DFT results

tetragonal BaSiCl4F2 (I4/mmm) by r2SCAN (remark: doubtful: the cell and its end members may not have kept one structure) => energy of mixing from BaSiF6 and BaSiCl6 in the Fm-3m structure -17.31 meV/atom